First-principles data

Task: estimate the r2SCAN+rVV10 result for alpha-lithium oxide.
Answer: formation energy -2.01 eV per atom
Experiment gives Li2O (Fm-3m) a formation enthalpy of -597.9 kJ/mol (cubic, 298.15 K).

Q: What does r2SCAN+rVV10 give for orthorhombic Ag2SrGeS4 in I222, No. 23?
A: The formation energy is -0.89 eV per atom.